{"formula": "K2Li2TeS", "sg": "Imma", "xc": "GGA-PBEsol", "mean distance from S to its 4 nearest neighbours [Å]": 2.502}